gaseous Cr(CO)4(NCMe), name: (acetonitrile)tetracarbonylchromium / ωB97M-V//ωB97X-D3(BJ) / Cr 3d weight in the hole orbital created by vertical ionization: 70 % / O 2p weight in the hole orbital created by vertical ionization: 15 % / C 2p weight in the hole orbital created by vertical ionization: 12 % / RMS radius of the orbital vacated by vertical ionization: 1.6 Å
gaseous Cr(C2Me2)(CO)4, name: (2-butyne)tetracarbonylchromium / ωB97M-V//ωB97X-D3(BJ) / Cr 3d weight in the hole orbital created by vertical ionization: 60 % / C 2p weight in the hole orbital created by vertical ionization: 18 % / O 2p weight in the hole orbital created by vertical ionization: 17 % / RMS radius of the orbital vacated by vertical ionization: 1.7 Å